Cs2PbI2Cl2 (#139) by DFT (r2SCAN) → cell volume per atom 44.5 A^3/atom
CaRuZnP2 (#129), without spin polarization by DFT (r2SCAN) → cell volume per atom 18.2 A^3/atom
Ta5AlGe2 (#140) by DFT (PBE) → cell volume per atom 16.9 A^3/atom
K2NaTlSb2 (#72) by DFT (PBE) → cell volume per atom 36.3 A^3/atom
molybdenum oxide dichloride (#12) by r²SCAN+rVV10 → cell volume per atom 19.0 A^3/atom
Gd2BeB7 (#26) by DFT (PBE) → cell volume per atom 10.9 A^3/atom
Tl4Au5Te4 (C2/m) by DFT (PBEsol) → cell volume per atom 28.1 A^3/atom
Co2O2(SO4)·3H2O (P1) by r²SCAN+rVV10 → cell volume per atom 9.5 A^3/atom
Cd2Ti4N3 (#166) by DFT (r2SCAN) → cell volume per atom 12.7 A^3/atom
BaHfSe3 (#36) by r²SCAN+rVV10 → cell volume per atom 28.0 A^3/atom
Mg2CdBi2 (#60) by DFT (r2SCAN) → cell volume per atom 29.2 A^3/atom
barium chloride iodide (#194) by HSE06+D3 → cell volume per atom 34.4 A^3/atom